Ni5In (space group Cmmm) by PET-OMat-S (machine-learned potential) -> VRH shear modulus G 64.97 GPa, E_VRH 172.8 GPa, ν (Hill average) 0.330, vL (polycrystal) 5.258 km s⁻¹, polycrystalline transverse sound velocity 2.650 km s⁻¹, θD from elastic constants 384.1 K
Ga2CuAsSe2(0 1 0) surface (space group Cmc2_1, #36), 3.4 Å thick film by r²SCAN -> E_vac − E_CBM 3.47 eV
La3LuO6 (lanthanum lutetium oxide) (space group Cm, #8) by r²SCAN -> V/N 15.6 Å³/atom
BaMgZn2Ga2 intermetallic (space group P-3m1, #164), (11-20) surface plane, 8.8 Å thick film by r2SCAN+SOC -> surface energy per unit area 0.76 J/m2
A15 SnNb3, Co_Nb, substitution level 1/24 by LDA (remark: doubtful: it includes the strain energy of another functional's geometry) -> ΔE_sub 0.25 eV
Ca3Cu (space group P4/mmm) by HSE -> near-Fermi-level density of states (DOS, window half-width ≈ 0.4 eV) 0.759 states/eV per atom
Eu2CN2Cl2(0 1 0) surface (space group C2/m, #12), 10.3 Å thick film by GGA-PBEsol -> E_vac − E_CBM 1.83 eV
Ba5SnS6 (barium tin sulfide) (space group C2/m, #12), (0 1 0) surface plane, 13.3 Å thick film by r²SCAN -> E_vac − E_CBM 0.94 eV
Hf2Ta3Si4 (space group P21/c), neutral Si vacancy (next to 4 Hf, 1 Si and 4 Ta), 36-atom cell by r²SCAN -> mean radial displacement of the defect's first coordination shell (positive outward) -0.018 Å, largest displacement of a host atom 0.094 Å
SrSiS3 (space group Pm-3m, #221) by SevenNet-l3i5 (machine-learned potential) -> VRH shear modulus G 36.61 GPa, E_VRH 92.27 GPa, elastic constant C11 121.4 GPa, elastic constant C12 35.47 GPa, elastic constant C44 32.88 GPa, ν (Hill average) 0.260
cinnabar-type HgSe, Re_Hg, substitution level 1/12 by GGA-PBEsol -> ΔE_sub 2.17 eV
CaGa4 intermetallic (space group I4/mmm, #139), (1 0 0) surface plane, 6.5 Å thick film by HSE -> work function 4.13 eV
Fe3PtNi2 intermetallic (space group P4/mmm, #123), (1 1 0) surface plane, 3.6 Å thick film by LDA -> near-Fermi-level density of states (DOS, window half-width ≈ 0.2 eV) 1.159 states/eV per atom, maximum local spin moment 3.108 μ_B
Pt2CuAl intermetallic (space group P4/mmm, #123) by SG4 -> near-Fermi-level density of states (DOS, window half-width ≈ 0.4 eV) 0.217 states/eV per atom
In3P2As (space group Pm, #6), Sb_P (site 3 of 4), dopant: Sb, 6.25% by B1WC -> theoretical maximum bandgap in the neighbourhood of the Fermi energy 0.948 eV, theoretical energy separation between the highest filled and lowest empty states 0.948 eV
HfMn4Al (space group F-43m), Zn substituting for Mn, 1 in 16 by GGA-PBEsol (remark: doubtful: two programs disagree under PBEsol) -> net μ_spin per cell 2.443 μ_B
Pt3CuAl2 intermetallic (space group P4/mmm, #123) by HSE (remark: doubtful: it includes the strain energy of another functional's geometry) -> E_form -0.92 eV/atom
Ta2W5 intermetallic (space group R-3m, #166) by GGA-PBEsol -> elastic constant C33 439.0 GPa, elastic constant C44 136.6 GPa, ν (Hill average) 0.306, vL (polycrystal) 4.948 km s⁻¹, polycrystalline transverse sound velocity 2.615 km s⁻¹, θD from elastic constants 344.3 K
rock-salt InSe (space group Fm-3m), Be substituting for In, 1 in 16 by GGA-PBEsol -> lattice parameter a 5.796 Å, ⟨dNN⟩ (dopant site, 6-fold coordination) 2.774 Å, per-atom volume change ΔV/V0 -0.740 %
Mn6BGe2 (space group P-62m, #189) by r²SCAN -> lattice parameter a 6.471 Å, cell parameter along the c axis 3.177 Å, D_calc 7.001 g/cc, mean NN distance 2.380 Å, mean Ge–neighbor distance (9 nearest neighbors) 2.549 Å
Zr3FeCo2Ga3 intermetallic (space group P-62m, #189) by LDA -> theoretical Eg 0.00 eV
UCoAl intermetallic (space group P-62m, #189), Hg_Al, substitution level 1/9 by r²SCAN (remark: doubtful) -> near-Fermi-level density of states (DOS, window half-width ≈ 0.4 eV) 1.019 states/eV per atom, spin polarization near the Fermi level 37.22 %, net μ_spin per cell 15.24 μ_B, maximum local spin moment 1.871 μ_B
Mn3WO6 (manganese tungsten oxide) (space group R-3, #148), neutral Va_Mn, 40-site supercell by r²SCAN (remark: not the ground state) -> theoretical maximum bandgap in the neighbourhood of the Fermi energy 0.483 eV, theoretical energy separation between the highest filled and lowest empty states 0.438 eV
Li5CrCl8 (lithium chromium chloride) (space group Cmmm, #65) by r²SCAN -> maximum local spin moment 2.955 μ_B
Zn3As2O6 (space group P21/c) by r²SCAN -> E_form -1.51 eV/atom
Ta6Mo5Co intermetallic (space group Immm, #71) by EAM (force field) -> compression modulus 200 GPa
MgNbOsGa (space group F-43m), Sc substituting for Mg, 1 in 8 by r²SCAN (remark: doubtful: the moment doesn't fit the electron count, so bands are partly filled on this k-mesh) -> theoretical maximum bandgap in the neighbourhood of the Fermi energy 0.338 eV, theoretical energy separation between the highest filled and lowest empty states 0.000 eV
Cr3Si-type PtNb3, Y_Nb, substitution level 1/24 by SCAN+rVV10 (remark: doubtful: it includes the strain energy of another functional's geometry) -> ΔE_sub 0.76 eV
PtPd2Te6 (platinum palladium telluride) (space group R-3, #148), (10-11) surface plane, 11.3 Å thick film by r2SCAN+SOC (remark: doubtful: it includes the strain energy of another functional's geometry) -> surface energy per unit area 0.57 J/m2
Zn2Cs2STe2(1 1 0) surface (space group C2/m, #12), 8.2 Å thick film by GGA-PBEsol -> theoretical lowest direct bandgap 2.245 eV
Ga3Al2P2Sb3 (space group Cm) by r²SCAN -> shortest interatomic distance 2.375 Å
orthorhombic ZnSiN2 (space group Pna2_1, #33), Cu_Zn, substitution level 1/8 by OFR2 -> theoretical maximum bandgap in the neighbourhood of the Fermi energy 2.554 eV, theoretical energy separation between the highest filled and lowest empty states 0.052 eV